{"formula": "an isolated pair of neutral Re and Pt atoms", "case": "lowest electronic state found", "xc": "scalar-relativistic r2SCAN", "HOMO eigenvalue at an interatomic distance of 0.45 Å [eV]": -3.44, "HOMO eigenvalue at an interatomic distance of 0.5 Å [eV]": -4.02, "HOMO eigenvalue at an interatomic distance of 0.6 Å [eV]": -4.31, "HOMO eigenvalue at an interatomic distance of 0.7 Å [eV]": -4.61, "HOMO eigenvalue at an interatomic distance of 0.8 Å [eV]": -5.20, "HOMO eigenvalue at an interatomic distance of 0.9 Å [eV]": -5.19}
{"formula": "W-substitutional Ag in freestanding ML 2H-WS2", "xc": "HSE06", "remark": "the spin is unsure; such sites, shapes and spins missed their lab check", "total spin magnetisation (q = -1) [μB]": 2, "total spin magnetisation (q = -2) [μB]": 1}
{"formula": "a-Al2O3 slab with 7.2 surface OH per nm²", "case": "reaction Mo(C6H6)2 → Mo(C6H6)* + C6H6 at a full inhibitor layer of acetylacetone (enol) (bound by Hacac + OH* → C5H7O2* + H2O; 3.6 per nm²), less one molecule per cell,, 1.11 nm² cell, gas at 10 Pa", "xc": "transition-state theory on optB88-vdW//r2SCAN+rVV10", "remark": "not checked against measurements; a lower path may exist; a structure isn't fully relaxed; from a constrained structure, not a true saddle; one patch of a glass that a learned potential made; the constraint may raise the top; the slab has a lower form; the true top may be higher; with estimated vibrations", "log10 of the net rate per site in s⁻¹ at 150 °C, for this reaction in the absence of competing ones": -18.0, "log10 of the net rate per site in s⁻¹ at 250 °C, for this reaction in the absence of competing ones": -14.4, "log10 of the net rate per site in s⁻¹ at 350 °C, for this reaction in the absence of competing ones": -11.9}
{"formula": "Al2Y", "sg": "Fd-3m", "case": "(001) top surface, current along [110], single crystal with fully diffuse surfaces", "xc": "r2SCAN + a Boltzmann size-effect model", "remark": "not checked against measurements; its bulk resistivity comes from a calculation that missed its lab check", "resistivity of a 5 nm wide square wire at 295 K [micro-ohm cm]": 60.2, "resistivity of a 10 nm wide square wire at 295 K [micro-ohm cm]": 44.8, "resistivity of a 20 nm wide square wire at 295 K [micro-ohm cm]": 36.4}
{"formula": "C", "sg": "Fd-3m, cubic", "case": "in tension along [221], other stresses relaxed", "xc": "PBEsol", "remark": "the same calculation in r2SCAN missed its lab check", "ideal tensile strength (first maximum of the true stress) [GPa]": 93.1}
{"formula": "biaxially strained (+1.5%) clean Ge(001)-(2×1)", "case": "reaction Si2H6(g) → SiH3* + SiH3* (dissociative adsorption; the two halves go to facing atoms of two dimer rows) at whichever two nearby dimer atoms give the lowest path (bare Ge and bare Ge), 2.64 nm² cell", "xc": "r2SCAN+rVV10", "remark": "not checked against measurements", "energy of adsorption before reaction, with negative values for bound states [eV]": -0.55, "reaction energy at the most stable site found, from separated reactants to product [eV]": -1.98}
{"formula": "process Si(CH3)3(OSiH3) + NH2OH → Si(CH3)3(ONH2) + SiH3(OH) in the aqueous phase", "case": "undissociated molecules at 1 mol/L in pure water, no explicit solvent", "xc": "ωB97M-V/SMD//B3LYP-D4", "remark": "checked against only a few measurements", "ΔG_rxn at 25 °C [kJ mol⁻¹]": 17.8, "electronic energy change of the reaction [kJ mol⁻¹]": 20.5}
{"formula": "InGaZnO4 in the amorphous phase", "case": "O atom (bonded to 1 In, 1 Ga and 1 Zn; 2.84 Å from the defect) at an O vacancy holding one H (charge +1; as H on metal; the missing O was bonded to 2 In, 1 Ga and 1 Zn; nearest metals In at 2.0 Å, Zn at 2.1 Å, Ga at 2.2 Å, In at 2.8 Å and Zn at 3.2 Å)", "xc": "r2SCAN", "remark": "such values missed their lab check; a learned potential made the glass", "¹⁷O C_Q [MHz]": 4.92, "asymmetry ηQ of the quadrupole coupling tensor": 0.51}
{"formula": "neutral La atom interacting with a neutral Os atom in vacuum", "case": "lowest electronic state found, positive if the Os end is positive", "xc": "scalar-relativistic r2SCAN", "electric dipole moment μ(r = 0.9 Å) [D]": 1.51, "electric dipole moment μ(r = 1 Å) [D]": -0.51, "electric dipole moment μ(r = 1.1 Å) [D]": -2.38, "electric dipole moment μ(r = 1.2 Å) [D]": -3.79, "electric dipole moment μ(r = 1.3 Å) [D]": -4.63, "electric dipole moment μ(r = 1.4 Å) [D]": -5.12}
{"formula": "SiCl3CH3 adsorbed on the Ni(111) surface", "xc": "optB88-vdW//rev-vdW-DF2", "remark": "the same calculation in rev-vdW-DF2 missed its lab check on binding energies", "free energy of adsorption with harmonic vibrational contributions at 200 °C and 10 Pa [eV]": 0.59, "free energy of adsorption with harmonic vibrational contributions at 300 °C and 10 Pa [eV]": 0.83, "free energy of adsorption with harmonic vibrational contributions at 400 °C and 10 Pa [eV]": 1.06}
{"formula": "bare NiSi (010) substrate (Pnma axes, b < a, c)", "case": "surface Si atom (bonded to 4 Ni and Si, and to O of the adsorbate; 0.1 Å above the adsorbate-free surface's top heavy atom; one of 2 alike) beside reacted EtCOOH (split into C3H5O (on Ni and Si) and OH (on Si)), coverage 0.89 per nm²", "xc": "r2SCAN ΔSCF on r2SCAN+rVV10 geometries", "remark": "its lab check passed, but had no case like this; the thin slab distorts; the surface is metastable, as it has a lower form; other products may be lower", "Si 2p3/2 BE (vs. EF, one-point calibration to experiment) [eV]": 99.73, "XPS chemical shift of Si 2p3/2 from the substrate component [eV]": 0.16, "Si 2p3/2 initial-state shift vs. the substrate line [eV]": -0.10, "core-hole screening contribution to the Si 2p3/2 BE shift relative to the substrate signal [eV]": 0.26}
{"formula": "single Rh adatom on clean tetragonal W2N(001) (β-Mo2N structure)", "xc": "RPBE", "remark": "the same calculation in r2SCAN+rVV10 missed its lab check on metal adatoms; the surface is metastable, as it has a lower form", "E_ads (vs. isolated atom, negative = bound) [eV]": -5.120}